Q: What does r²SCAN+SOC give for monoclinic Br1 Cl1 F4 Hf1 K2 (No. 8)?
A: The mean atomic volume is 22 Å³ per atom.